DFT results

Within r²SCAN, TiPd3In (C2/m) is found to have a permittivity at 633 nm (ε1) of -0.27 and a permittivity at 633 nm (ε2) of 26. Hf₂AuAl (P4/mmm) was studied in r²SCAN, where its permittivity at 633 nm (ε1) equals -2.5 and its permittivity at 633 nm (ε2) equals 18. Within r²SCAN, MgTiZn₂ (Fm-3m) is found to have a permittivity at 633 nm (ε1) of 2.0 and a permittivity at 633 nm (ε2) of 17. Within r²SCAN, La₃Pd₃Ge (Imm2) is found to have a permittivity at 633 nm (ε1) of -5.2 and a permittivity at 633 nm (ε2) of 16.